HfS2, arsenic atom occupying a sulfur lattice site in a sheet, 1 of 24 replaced by r2SCAN → WF 6.46 eV
(10-10) La3NiPt2Sn3 surface in P-62m, 6.6 Å thick layer by r2SCAN → WF 2.66 eV
(010) LiSSb surface in P21/m, 10.9 Å thick layer by r2SCAN → WF 4.25 eV
(001) AlCoTi surface in Cmcm, 10.0 Å thick layer by PBEsol → WF 4.14 eV